First-principles data

Crystal, System, Method, Remark, Result
"Si(110), with one H on each top Si atom", "etch step (*Si)(*SiH)SiCl2 + Cl2(g) → (*SiH)SiCl3 + *SiCl (Cl2 breaking the Si-Si back bond; once the site has reacted with 1 HCl), 1.25 nm² cell", r2SCAN+rVV10, "its k-points omit Γ, so the gap may be too wide", "slab valence band maximum (VBM) including surface states, relative to vacuum, before reaction -5.55 eV; energy of the lowest unoccupied state of the initial slab, referenced to vacuum -3.52 eV"
H-terminated Si0.5Ge0.5(100)-(2×1) with one H per dimer atom, "etch step (*Si)GeH3 + *Si-H → *Si + *Si + GeH4(g) (GeH4 leaving, with a neighbour's H; once the site has reacted with 2 H2), at the Ge atom initially coordinated to three H at 1.53, 1.53 and 1.54 Å and one Si at 2.39 Å, breaking the 2.39 Å bond, 1.22 nm² supercell", r2SCAN+rVV10, "its k-points omit Γ, so the gap may be too wide; may include the relief of strain in an etched pit; one random arrangement of the alloy", "E_HOMO of the reacted slab (E_vac = 0, any gas product removed) -5.16 eV; bottom of the slab's unoccupied states relative to vacuum at the end of the step, with any evolved gas removed -4.45 eV"
amorphous SiO2 with a surface Si-CH3 density of 4.1 nm⁻², "etch step (*O)2Si(CH3)2 + HF(g) + H2O(g) → (*O)SiF(CH3)2 + *OH + H2O(g) (HF breaking the Si-O back bond, with H2O as the proton's relay), cleavage of the 1.65 Å bond of the Si initially coordinated by O at 1.64 and 1.65 Å and C at 1.84 and 1.85 Å, cell area 1.45 nm²", r2SCAN+rVV10, may include the release of crowding strain; one patch of a glass that a learned potential made; one site of one small amorphous model, "E_HOMO of the reacted slab (E_vac = 0, any gas product removed) -7.33 eV; bottom of the slab's unoccupied states relative to vacuum at the end of the step, with any evolved gas removed -1.28 eV; Δμ per cell along the outward normal (final minus initial surface, any gaseous product removed) -0.14 e Å"
β-Si3N4(0001) with 6.0 NH2 and 6.0 NH per nm², "etch step (*N)2(*NH)SiH + H2O(g) → (*N)2(*NH)Si(OH) + H2(g) (H2O replacing H), 1.50 nm² cell", r2SCAN+rVV10, -, "E_HOMO of the reacted slab (E_vac = 0, any gas product removed) -4.48 eV; bottom of the slab's unoccupied states relative to vacuum at the end of the step, with any evolved gas removed -0.57 eV; Δμ per cell along the outward normal (final minus initial surface, any gaseous product removed) -0.13 e Å"
initially bare wurtzite ZnO(10-10) with 4.5 × 10¹⁴ O cm⁻² each replaced by 2 F, 1.34 nm^2 surface supercell, r2SCAN+rVV10, -, E_VBM − E_vac of the slab -7.20 eV; E_CBM − E_vac of the slab -5.84 eV
OH-passivated 4H-SiC(0001) (one Si–OH bond per topmost Si), simulation cell cross-section 0.98 nm², HSE06-D3(BJ)//r2SCAN+rVV10, on the hexagonally stacked one of this polytype's two terraces, highest occupied state of the slab referenced to the vacuum level -6.28 eV; conduction-band edge of the slab with respect to the vacuum level -2.91 eV
bare anatase TiO2(101), 1.16 nm² cell, r2SCAN+rVV10, -, E_VBM − E_vac of the slab -7.74 eV; E_CBM − E_vac of the slab -5.00 eV
"initially bare diamond(100), with symmetric dimers (2×1), after adsorbing 4.0 O per nm²", 1.01 nm² cell, HSE06//r2SCAN+rVV10, "a rebuilt layer, which a real surface needn't reach; r2SCAN+rVV10 missed its lab check on level shifts; r2SCAN+rVV10's magnetism here may be an artefact", E_VBM − E_vac of the slab -7.45 eV; E_CBM − E_vac of the slab -4.75 eV
"hydroxylated MgO(111), with 13.1 bridging OH per nm²", "etch step *Mg + *OH + HBr(g) → *Mg-Br + H2O(g) (HBr turning OH into H2O), 0.91 nm² cell", r2SCAN+rVV10, -, "slab valence band maximum (VBM) including surface states, relative to vacuum, before reaction -3.82 eV; energy of the lowest unoccupied state of the initial slab, referenced to vacuum -0.59 eV; E_HOMO of the reacted slab (E_vac = 0, any gas product removed) -5.20 eV; bottom of the slab's unoccupied states relative to vacuum at the end of the step, with any evolved gas removed -1.94 eV"
surface obtained from clean α-Al2O3(0001) by exchanging 7.3 O/nm² for 2 Cl apiece, 1.37 nm^2 surface supercell, HSE06//r2SCAN+rVV10, "a rebuilt layer, which a real surface needn't reach", E_VBM − E_vac of the slab -8.96 eV; E_CBM − E_vac of the slab -4.97 eV
"GaN(0001), with three Cl for every four top Ga atoms", 1.05 nm^2 surface supercell, HSE06-D3(BJ)//r2SCAN+rVV10, the polar slab has an unscreened field, E_VBM − E_vac of the slab -8.50 eV; E_CBM − E_vac of the slab -4.75 eV
clean p(2×2)-reconstructed Ge(100) surface with asymmetric (buckled) dimers after uptake of 6.3 HF/nm², 1.28 nm^2 surface supercell, r2SCAN+rVV10, "a rebuilt layer, which a real surface needn't reach; this method missed its lab check on level shifts", E_VBM − E_vac of the slab -5.90 eV; E_CBM − E_vac of the slab -4.40 eV
amorphous HfO2 with 6.7×10¹⁴ OH/cm², "full inhibitor layer of 1-hexyne (bound by BuCCH + OH* → C6H9* + H2O), 1.19 nm² slab cell, inhibitor loading 5.0 molecules/nm²", r2SCAN+rVV10, one patch of a glass that a learned potential made; the full layer is unfavourable at 200 °C and 100 Pa, highest occupied state of the slab referenced to the vacuum level -4.94 eV; conduction-band edge of the slab with respect to the vacuum level -1.52 eV
"initially bare monoclinic ZrO2(-111), after replacing 0.8 O per nm² by 2 Cl each", 1.33 nm² cell, HSE06//r2SCAN+rVV10, -, E_VBM − E_vac of the slab -7.85 eV; E_CBM − E_vac of the slab -2.74 eV
"a-Si2N2O with coverages of 1.7 nm⁻² for NH2, 3.4 nm⁻² for OH and 3.4 nm⁻² for NH", "etch step (*NH)(*O)SiF2 + HF(g) + H2O(g) → (*O)SiF3···*NH2 + H2O(g) (HF adding across the Si-N back bond, with H2O as the proton's relay; once the site has reacted with 1 HF), Si center with initial d(Si–F) = 1.58, 1.60 Å, d(Si–O) = 1.62 Å and d(Si–N) = 1.68 Å, cell area 1.18 nm²", r2SCAN+rVV10, "one patch of a glass that a learned potential made; one site of one small amorphous model; the surface is metastable, as it has a lower form", "slab valence band maximum (VBM) including surface states, relative to vacuum, before reaction -5.50 eV; energy of the lowest unoccupied state of the initial slab, referenced to vacuum -1.10 eV; change in the slab's outward dipole per simulation cell on going from the unreacted surface to the saddle point -0.11 e Å; transition-state Hirshfeld charge of the reacting silicon atom 0.53 e"
"AlN(0001) with every outermost Al atom capped, 75% by NH2 and 25% by NH3", simulation cell cross-section 1.00 nm², r2SCAN+rVV10, one edge is a state of the slab's back; the polar slab has an unscreened field, highest occupied state of the slab referenced to the vacuum level -5.23 eV; conduction-band edge of the slab with respect to the vacuum level -2.34 eV
clean (11-20)-oriented AlN surface, "neutral C atom on N's site, slab area 1.07 nm² per cell", r2SCAN+rVV10, "its k-points omit Γ, so the gap may be too wide", "highest occupied level of the slab (with C in the third atomic layer, relative to vacuum) -5.72 eV; lowest unoccupied level of the slab (with C in the third atomic layer, relative to vacuum) -4.71 eV; highest occupied level of the slab (with C in the fourth atomic layer, relative to vacuum) -5.89 eV; lowest unoccupied level of the slab (with C in the fourth atomic layer, relative to vacuum) -4.87 eV"